rev-vdW-DF2 run on β-Si3N4(0001) with 6.0 NH2 and 6.0 NH per nm², band of the Hf-N stretch of NH2 bonded to Hf (the lower in wavenumber of 2 such; one mode per cell) at the reacting site after the step N-HfCl2(NH2)* + NH3 → N-HfCl(NH2)2* + HCl (earlier: HfCl4 binds at N-H and loses Cl as HCl, then NH3 replaces the grafted group's Cl with NH2, releasing HCl), 1.5 nm² cell (remark: not checked against measurements; the product may have lower forms; less sure, as it couples to atoms that were held) finished: infrared intensity I_⊥ (per cell, field perpendicular to the surface plane) = 7.5 km/mol
HSE06 on r2SCAN geometries run on non-crystalline In-Ga oxide of metal composition In:Ga = 1:1, Ga atom (bonded to 5 O; 3.47 Å from the defect) at an O vacancy holding one H (charge -1; as H on metal; the missing O was bonded to 2 In and 2 Ga; nearest metals Ga at 2.3 Å, In at 2.3 Å, Ga at 2.5 Å, In at 2.7 Å and Ga at 2.8 Å) (remark: such values missed their lab check; a learned potential made the glass; it may ionize in a larger cell; metals trap two of the electrons, and in HSE06 such forms are almost never as stable as charge +1) finished: ⁷¹Ga quadrupolar coupling constant C_Q = -9.1 MHz
a mean-field microkinetic model on rev-vdW-DF2 (worse than guessing on published processes) run on thermal ALD of NiSi on Ni/Si-terminated NiSi(010) (axes b < a < c) from Ni(iPr-amd)2, then Si3H8, doses: 10 Pa for 2 s then 100 Pa for 10 s, with 5 s purges, iPr-amd: N,N'-diisopropylacetamidinate (remark: this model missed its lab check; growth from the precursor alone may be false; the precursor already loosens a ligand as it lands; the model has no sink for the precursor's carbon, so any that stays limits growth; saturation is unsure, as dense layers rebuild the surface; no growth of NiSi, with solid Si3N4 favoured; that may be false, as this functional puts deposition too far uphill) finished: net GPC (Ni, 300 °C) = 0.00 atoms/nm², net GPC (Si, 300 °C) = 0.00 atoms/nm², net GPC (Ni, 400 °C) = 0.00 atoms/nm², net GPC (Si, 400 °C) = 0.00 atoms/nm²
PBE0-D3(BJ)//ωB97X-D3(BJ) run on the gas-phase protolysis RuF5 + HCOOH → Ru(HCOO)F4 + HF (remark: the same calculation in ωB97M-V missed its lab check on activation energies) finished: transition-state enthalpy relative to the free reactants at 298 K for the quartet pathway = -51.2 kJ/mol
rev-vdW-DF2 run on the reaction NH3* + Br* → NH2* + HBr* on W(110) (remark: not checked against measurements) finished: reaction energy at infinite separation of the adsorbed species = 1.63 eV
DD-PBE0 on HSE06 geometries run on cassiterite (O2Sn), Zn–Sb complex (ZnSn–SbSn), charge 0, spin 1/2, about Cs symmetry, nucleus: Sn with 6 O at 2.01 to 2.08 Å, 4.69 Å from the atom with the most spin finished: net spin within the atom's Voronoi cell = 0.000 electrons
harmonic transition-state theory on optB88-vdW//rev-vdW-DF2 run on elementary step RuCl(CO)3* → RuCl(CO)2* + CO* on RuAl(110) with mixed Al/Ru termination (remark: the same calculation in rev-vdW-DF2 missed its lab check on barriers) finished: log10(k_1/s⁻¹), forward step, T = 200 °C = 12.5, log10(k_1/s⁻¹), forward step, T = 300 °C = 12.6, log10(k_1/s⁻¹), forward step, T = 400 °C = 12.7, log10 of the reverse reaction rate per site in s⁻¹ at unit coverages and 300 °C = 9.9
rev-vdW-DF2 run on the reaction HCl* → Cl* + H* on Si-terminated tetragonal WSi2(112) precovered with 7.2 N per nm², 1.24 nm² cell (remark: this method missed its lab check on clean surfaces' barriers; the surface itself rearranges; the saddle has no imaginary mode on a rigid slab) finished: activation energy of the reverse reaction from the separately adsorbed products = 1.93 eV